Calculated properties

r2SCAN predicts that In on Ga's site next to a vacancy of N in wurtzite GaN (space group P63mc) (net spin 0 μB at charge +3 and 1 μB at charge +2) (remark: one charge would lose its carrier to a band; such barriers missed their lab check, and real ones can be far lower) has a classical thermal barrier for hole capture from the 1D configuration-coordinate model, starting charge state +2 of 0.54 eV.
RPA+rSE@PBEsol//r²SCAN+rVV10 gives AlMe2Cl on the (10-10) face of bare AlN (1.08 intact molecules per nm²) (remark: not checked against measurements; counts from the monomer, though the vapour can be largely dimers; at best metastable, as a reacted form is lower in r2SCAN+rVV10) an adsorption energy E_ads (negative = exothermic) of -3.22 eV.
r²SCAN+rVV10 predicts that an F atom (bonded to Mo, and to Hf of the surface; one of 3 alike) of intact adsorbed MoF6 on hydroxylated monoclinic HfO2(-111) surface (2.3 terminal OH/nm², 2.3 bridging OH/nm²) (θ = 0.76 nm⁻²) (remark: partly dissociated, with a bond stretched by over 18%) has a F-Mo bond distance of 2.13 Å, a d(F–Hf_surf) of 2.08 Å and a vertical position with respect to the top non-H surface atom prior to adsorption of 0.5 Å.
r²SCAN+rVV10 predicts that the reaction N-H* + Hf(NMe2)4 → N-Hf(NMe2)3* + HNMe2 (Hf(NMe2)4 = tetrakis(dimethylamido)hafnium) on TiN(111), with a full layer of NH in the places of the next N (0.93 nm² cell) (remark: crowded by its periodic images) has a Bader net atomic charge of the reacting Hf at the saddle point of 2.46 e.
rev-vdW-DF2 gives surface-bound SiN on aluminum-terminated Al3Ta(110) (remark: this method missed its lab check) a formation energy E_f with respect to gaseous NH3, SiH4 and H2 of -0.53 eV.
r²SCAN + T-matrix and Boltzmann transport predicts that Zr on Si's site in 4H-SiC (space group P63mc) (4H polytype, quasi-cubic (k) Si site, neutral, averaged over directions) (remark: this method missed its lab check; rough, as it's largely extrapolated to long waves) has a lattice thermal conductivity at room temperature for a defect concentration of 1 × 10²¹ cm⁻³ of 61.5 W/(m K).
rev-vdW-DF2 predicts that the splitting of surface-bound C2H2 into 2 surface-bound CH fragments on iridium(111) with a pre-existing silicon coverage of 16.5 atoms per nm² (slab cell with a surface area of 1.03 nm²) (remark: the layer has a lower arrangement that the search missed; the surface itself rearranges; the layer is metastable) has a transition-state C–C bond length for the bond being broken of 2.49 Å, a magnitude of the TS imaginary frequency with the slab atoms held fixed of 422 1/cm, a net Bader charge of the adsorbate at the transition state of -2.87 e and a zero-point energy correction to the forward activation energy of -0.09 eV.
scalar-relativistic PBE0 predicts that a neutral Zn atom interacting with a neutral Os atom in vacuum (lowest electronic state found, relative to the separated-atom limit) (remark: not checked against measurements) has an energy relative to the separated atoms at R = 0.8 Å of 446.2 eV and an energy relative to the separated atoms at R = 0.9 Å of 267.1 eV.
LAK on r²SCAN geometries predicts that a Ga atom (bonded to 4 O; 3.05 Å from the defect) at an O vacancy holding one H (charge +1; as H on metal; the missing O was bonded to 1 Ga and 2 Zn; nearest metals Ga at 1.7 Å, Zn at 2.0 Å, Ga at 3.0 Å, Zn at 3.1 Å and Ga at 3.7 Å) in amorphous InGaZnO4 of low density (5.53 g/cm³) (remark: such values missed their lab check; a learned potential made the glass) has a ⁷¹Ga QCC (C_Q) of 12.1 MHz.
harmonic transition-state theory on optB88-vdW//rev-vdW-DF2 predicts that Ta(NH2)(HF)F4(ads) → Ta(NH2)F4(ads) + HF(ads) on ε-TaN(10-11) (N termination) (remark: the same calculation in rev-vdW-DF2 missed its lab check on barriers; the barrier may be far too high, as the path may not begin at the reactant's lowest pose; no saddle, as the path falls straight to the products; a reactant or product has no intact minimum) has a log₁₀ of the forward rate constant k_f (s⁻¹) at 200 °C of 3.4, a log₁₀ of the forward rate constant k_f (s⁻¹) at 300 °C of 5.2 and a log₁₀ of the forward rate constant k_f (s⁻¹) at 400 °C of 6.5.
r2SCAN gives Be on In's site next to interstitial H in zinc-blende InP (space group F-43m) (charge 0, C3v symmetry, local vibrational mode: the 4th highest of 7 found about its light atoms, mostly of atoms other than the defect's H and Be) (remark: further local modes may be missing; may lie within the host's longitudinal optical band) a fractional contribution of the defect's beryllium atom to the kinetic energy of the mode of 0.04.
PBEsol + defect scattering theory predicts that F_i in monoclinic CuAl (space group C2/m, No. 12) (angle between the a and c axes of 125°) (remark: not checked against measurements) has a Tr(Δρ_0)/(3c) (c → 0) of 11.5 μΩ cm per at.%.
transition-state theory on HSE06-D3(BJ)//r²SCAN+rVV10 gives bis(tert-butylimido)bis(dimethylamido)molybdenum adsorbed on a full inhibitor layer of acetic acid (bound by AcOH + NH2* → C2H3O2* + NH3; 4.3 per nm²), less one molecule per cell, on amorphous Si3N4 with 4.3 NH2 and 4.3 NH per 100 Å² of surface (in-plane cell area 1.16 nm²) (remark: not checked against measurements; one patch of a glass that a learned potential made; the slab has a lower form; with estimated vibrations) an E_a(molecular desorption, 250 °C) in the Arrhenius rate law of 0.92 eV, a decadic logarithm of the molecular desorption rate constant in s⁻¹ at 150 °C of 8.8, a decadic logarithm of the molecular desorption rate constant in s⁻¹ at 250 °C of 10.9 and a decadic logarithm of the molecular desorption rate constant in s⁻¹ at 350 °C of 12.3.
PBE0-D3(BJ)//ωB97X-D3(BJ) gives the vapor-phase elimination of atomic Cl from GaCl3(PH3) to give GaCl2(PH3) (remark: not checked against measurements) a bond strength (BDE, 0 K) of 4.28 eV.
RPBE gives S in place of Si at the WSi2(110) (tetragonal) / TiN(111) (Ti-terminated) coincidence interface (Γ = 1/0.71 atoms/nm², 4:9 interface supercell, twisted by 0.2°, TiN lattice strained 1.2% and 0.4%) (remark: the same calculation in r2SCAN missed its lab check; an idealized interface, with no sites tried inside the TiN; the conductor would break within itself first) a Rice-Wang change in work of separation per solute atom, solute on the WSi2 fracture surface (negative if embrittling) of -1.48 eV.
r2SCAN gives an O atom (neighbours Ga at 1.86 Å (which has 4 O), Zn at 2.03 Å (3 O), In at 2.15 Å (6 O), Zn at 2.45 Å (5 O); 3.5 Å from the defect) at an O vacancy holding one H (charge -1; as H on metal; the missing O was bonded to 2 In and 2 Zn; nearest metals Zn at 1.8 Å, In at 2.0 Å, Zn at 2.3 Å, In at 2.7 Å and In at 3.7 Å) in amorphous In-Ga-Zn oxide (In:Ga:Zn = 5:1:6) (remark: not checked against measurements; a learned potential made the glass; it may ionize in a larger cell; metals trap two of the electrons, and in HSE06 such forms are almost never as stable as charge +1; without the cell's charged background, about 0.2 eV higher per unit of positive charge; with the core hole its sign may differ) an O 1s binding energy shift without final-state effects, relative to the O average in the defect-free film of -0.41 eV and an initial-state O 1s core-level binding energy shift relative to the same atom in the defect-free structure of -0.70 eV.
r²SCAN + a Boltzmann size-effect model gives beta1-NiZn ((001) single crystal, in-plane transport perpendicular to [100], fully diffuse surface scattering (p = 0)) (remark: not checked against measurements; its bulk resistivity comes from a calculation that missed its lab check) an electrical resistivity at T = 295 K for a square cross-section interconnect line with 5 nm width of 43.8 μΩ-cm, an electrical resistivity at T = 295 K for a square cross-section interconnect line with 10 nm width of 24.5 μΩ-cm and an electrical resistivity at T = 295 K for a square cross-section interconnect line with 20 nm width of 14.5 μΩ-cm.
HSE06 gives F on O's site next to N on O's site in beta-Ga2O3 (space group C2/m) (in its lowest form at each charge) (remark: the pair may not be bound; not checked against measurements) a lowest diagonal component of the elastic dipole tensor in its principal axes, for charge state +2 and a Fermi level at the valence band edge (positive if it swells the crystal) of -4.5 eV, a median eigenvalue of P_ij for q = +2 and E_F = E_v (positive = lattice expansion) of 9.0 eV and a largest elastic dipole eigenvalue at charge +2, Fermi energy at the valence-band maximum (positive if the lattice expands) of 10.9 eV.
r²SCAN+rVV10 predicts that one Xe atom in amorphous SiOCN with 11% H (modelled as Si40O40N18C10H14) (at one cell's bottleneck, in a ring of 8 Si, 1 C, 2 N and 5 O atoms, centred 2.14 Å from the nearest atom of the undisturbed glass, closest contact Xe to H 2.49 Å) (remark: the glass is a bond-switching model) has a hop distance over the barrier of 5.1 Å, a maximum net host-atom displacement Δr_max for the jump of 0.2 Å, a diffusion barrier of that individual hop from its less stable site, with coarser settings of 1.43 eV and an energy barrier for that single jump from its lower-energy side at coarser settings of 1.54 eV.
harmonic transition-state theory on optB88-vdW//rev-vdW-DF2 predicts that CH2C* → CH2* + C* on the Si-terminated (011) surface of MnP-type RhSi (b < a < c) (remark: the same calculation in rev-vdW-DF2 missed its lab check on barriers) has a log₁₀ of the forward rate constant k_f (s⁻¹) at 200 °C of -8.1, a log₁₀ of the forward rate constant k_f (s⁻¹) at 300 °C of -4.3, a log₁₀ of the forward rate constant k_f (s⁻¹) at 400 °C of -1.7 and a log10 of the reverse reaction rate per site in s⁻¹ at unit coverages and 300 °C of 3.6.
r²SCAN+rVV10 predicts that a free-standing Hf0.5Zr0.5O2 slab (parent phase: monoclinic P21/c, orientation: (111), cation layers: 2) (4 H2O adsorbed on each side of the slab per 49 Å² cell, alternating Hf and Zr cation planes) (remark: not checked against measurements; sensitive to the arrangement of H) has an average cation–OH bond length for OH coordinated to 2 cations on the lower-vacuum-level face of 2.15 Å, a mean q_Bader of OH bound to 2 cations (face with lower E_vac) of -0.69 e, a mean bond distance of H2O attached to 1 cation on the side with the lower vacuum level of 2.36 Å and an average net Bader charge of H2O with 1 cation neighbor at the lower-vacuum-level surface of 0.01 e.
PBEsol on r²SCAN+rVV10 geometries gives a freestanding ZrO2 membrane with (112) faces and 8 cation layers, derived from the tetragonal P42/nmc polymorph (3 O removed from each face of the 37 Å² slab cell with 2 F added for each one, indexed using cell edges of 3.6, 3.6 and 5.2 Å) (remark: not checked against measurements) a parent bulk phase energy with the monoclinic (P21/c) bulk set to zero of 78.7 meV per cation.
RPBE//rev-vdW-DF2 predicts that the splitting of surface-bound HCHO into surface-bound CH2 and O on the ruthenium (0001) surface already carrying 1.9 ethylcyclopentadienyl ligands per square nanometer (slab cell with a surface area of 1.59 nm²) (remark: any barrier to entering the layer is left out) has a transition-state energy referenced to the vapor-phase reactant of 0.80 eV.
r²SCAN+rVV10 predicts that BH3 on hydroxylated anatase TiO2(001) with 4.7 terminal OH per nm² (0.78 intact molecules per nm²) (remark: not checked against measurements; the real surface's reconstruction is left out; at best metastable, as a reacted form is lower in r2SCAN+rVV10) has a binding energy relative to ½ B2H6 (negative = more stable than ½ B2H6) of -0.18 eV.
r2SCAN gives WNiP2 (space group P63/mmc) (r2SCAN structure) a ballistic-limit conductance per cross-sectional area, current crossing the (0001) plane of 0.356 ×10¹⁵ S/m², a ballistic-limit conductance per cross-sectional area, current crossing the (10-10) plane of 0.346 ×10¹⁵ S/m², a ballistic-limit conductance per cross-sectional area, current crossing the (11-20) plane of 0.341 ×10¹⁵ S/m² and a ballistic-limit conductance per cross-sectional area, current crossing the (10-11) plane of 0.350 ×10¹⁵ S/m².
r2SCAN gives an O atom (bonded to 2 In and 1 Ga; 2.86 Å from the defect) at an O vacancy (charge 0; the missing O was bonded to 1 Ga and 3 Zn; nearest metals Ga at 1.4 Å, Zn at 1.7 Å, Zn at 2.0 Å, Zn at 2.2 Å and In at 2.9 Å) in amorphous 1:1:2 indium-gallium-zinc oxide (remark: not checked against measurements; a learned potential made the glass; with the core hole its sign may differ) an O 1s binding energy shift without final-state effects, relative to the O average in the defect-free film of -0.43 eV and an initial-state O 1s core-level binding energy shift relative to the same atom in the defect-free structure of -0.17 eV.
detailed balance with unit sticking on RPBE//rev-vdW-DF2 gives CH3CH2C(O)CHCHCCH/Mo(110) (remark: the same calculation in rev-vdW-DF2 missed its lab check on binding energies) a log10 k_des (s⁻¹) at 200 °C of -23.3, a log10 k_des (s⁻¹) at 300 °C of -15.6 and a log10 k_des (s⁻¹) at 400 °C of -10.2.
r2SCAN gives S segregated to the coincidence interface between Mo(001) and TiN(001) (Γ = 1/0.79 atoms/nm², 8:9 interface supercell, twisted by 45°, TiN lattice strained -0.7% and -0.7%) (remark: not checked against measurements; an idealized interface, with no sites tried inside the TiN) a fracture-surface segregation energy of a solute in Mo, from a bulk substitutional site to the Mo fracture surface, negative if bound of -5.58 eV.
r²SCAN+rVV10 gives Ag lattice-matched in-plane to an Au(100) substrate (1 ML thick) an electronic work function (EWF) of 4.36 eV, a shortest distance between the first layer and substrate Au atoms of 2.86 Å, a Bader charge q per atom, first atomic layer of 0.10 e, an abs(m_s) per atom in the topmost layer, Hirshfeld partitioning of 0.00 Bohr magnetons and a top-layer d-band center, ε_d − E_F of -4.26 eV.
transition-state theory on HSE06-D3(BJ)//r²SCAN+rVV10 gives pentakis(dimethylamido)tantalum adsorbed on a full inhibitor layer of bis(dimethylamino)dimethylsilane (bound by SiMe2(NMe2)2 + H* → SiC4H12N* + C2H7N; 2.1 per nm²) on a-SiO2 with an OH site density of 4.1 sites/nm² (in-plane cell area 1.45 nm²) (remark: not checked against measurements; one patch of a glass that a learned potential made; the slab has a lower form; with estimated vibrations) an E_a(molecular desorption, 250 °C) in the Arrhenius rate law of 0.77 eV, a decadic logarithm of the molecular desorption rate constant in s⁻¹ at 150 °C of 10.5 and a decadic logarithm of the molecular desorption rate constant in s⁻¹ at 250 °C of 12.3.
r²SCAN+rVV10 gives the reaction Hf-N + H2O → Hf-OH + H-N of one molecule with one Hf-N bond in non-crystalline Hf2Si2O5N2 (at one 2.08 Å bond picked for a low transition state and for a low product, with the attacked Hf bonded to 3 N and 2 O, and the leaving N to 1 Si and 2 Hf at angles of 97° and 117° to the bond) (remark: barely checked against measurements; a learned potential made the glass; other bonds change too; probably about 0.2 eV too low, to judge by coupled cluster on molecules; the search is unsure in glasses with a metal; includes the molecule's move from another atom, where it may react more easily; the attacked bond doesn't fully break) an E_a (from the molecule's lowest state next to the bond) of 0.15 eV.
ωB97M-V//ωB97X-D3(BJ) gives gaseous Sb(vinyl)Cl2 (name: dichloro(vinyl)antimony) an energy change of the cation on relaxation from the neutral geometry of -0.44 eV and a ΔE for anion relaxation from the neutral equilibrium structure of -1.60 eV.